Simulation summary

1. CaCl2-type vanadium(IV) oxide: MACE-MPA-0 (machine-learned potential) E − E(C2/m) 0.03 meV atom⁻¹